Computed values

Calculations on Ca2O4Rh (space group Cmmm) with r2SCAN yield a Rh–O nearest-neighbor distance of 2.03 Å and a Ca–O nearest-neighbor distance of 2.32 Å. With r2SCAN, we obtain for Ca2CuO6Rh (space group P2_1/c) a Rh–O nearest-neighbor distance of 1.94 Å, a Cu–O nearest-neighbor distance of 1.98 Å and a Ca–O nearest-neighbor distance of 2.30 Å. Calculations on Hf2FeGa (space group P4/mmm) with r2SCAN yield a Hf–Fe nearest-neighbor distance of 2.75 Å and a Hf–Ga nearest-neighbor distance of 2.87 Å. Calculations on C16H8F2N2O2 (space group P2_1/c) with r²SCAN+rVV10 yield a H–N nearest-neighbor distance of 1.02 Å, a C–H nearest-neighbor distance of 1.08 Å, a C–O nearest-neighbor distance of 1.24 Å, a C–F nearest-neighbor distance of 1.36 Å and a C–C nearest-neighbor distance of 1.37 Å. With r2SCAN, we obtain for Co4HfSi2 (space group P4_2/mnm) a Co–Si nearest-neighbor distance of 2.29 Å and a Hf–Si nearest-neighbor distance of 2.75 Å. Calculations on Cs5Rb3Cl8 (space group R-3m) with r²SCAN+rVV10 yield a Rb–Cl nearest-neighbor distance of 3.32 Å and a Cs–Cl nearest-neighbor distance of 3.39 Å. Calculations on Ge5Mn2Ti4 (space group Ibam) with r2SCAN yield a Mn–Ge nearest-neighbor distance of 2.49 Å, a Ti–Ge nearest-neighbor distance of 2.52 Å and a Ge–Ge nearest-neighbor distance of 2.55 Å. Calculations on Cu2Ni2PtZn2 (space group C2/m) with r2SCAN yield a Ni–Cu nearest-neighbor distance of 2.50 Å, a Ni–Zn nearest-neighbor distance of 2.52 Å and a Ni–Pt nearest-neighbor distance of 2.56 Å. With r2SCAN, we obtain for Au3Ca2Ga (space group Cm) an Au–Ga nearest-neighbor distance of 2.57 Å and a Ca–Au nearest-neighbor distance of 3.05 Å. With r²SCAN+U, we obtain for Ba4SrFe3O12 (space group Im-3m) a Fe–O nearest-neighbor distance of 1.77 Å, a Sr–O nearest-neighbor distance of 2.32 Å and a Ba–O nearest-neighbor distance of 2.89 Å. With r2SCAN, we obtain for As4NiRh3Sr2 (space group P-4m2) a Rh–As nearest-neighbor distance of 2.47 Å, a Ni–As nearest-neighbor distance of 2.49 Å and a Sr–As nearest-neighbor distance of 3.25 Å. With r2SCAN, we obtain for AgZn4Ga2 (space group P1) a Zn–Zn nearest-neighbor distance of 2.49 Å, a Ga–Ga nearest-neighbor distance of 2.51 Å, a Zn–Ga nearest-neighbor distance of 2.53 Å and an Ag–Zn nearest-neighbor distance of 2.64 Å.